DFT results

| compound | functional | remark | result |
|---|---|---|---|
| CaGa4O7 (20-1) on rhombohedral Ga2O3 (10-11) | r2SCAN+rVV10 with HSE06 band edges | - | valence offset (film less substrate) 0.63 eV; conduction offset (film less substrate) 0.48 eV |
| Im-3m Nb(100) on Fm-3m MgO(100) | r2SCAN+rVV10 | this method failed a lab check: work of separation | work of separation 1.12 J/m² |